First-principles data

* MoCl5 adsorbed on Ru(0001), with a quarter layer of O in hcp hollows (2×2), coverage 0.99 per nm², intact: r2SCAN+rVV10 (remark: at best metastable, as a reacted form is lower in r2SCAN+rVV10) shortest bond length between an Cl atom of the adsorbate and an Ru atom of the surface 2.43 Å, shortest bond length between an Mo atom of the adsorbate and an O atom of the surface 2.06 Å, maximum adsorption-induced Mo–Cl bond length change 0.391 Å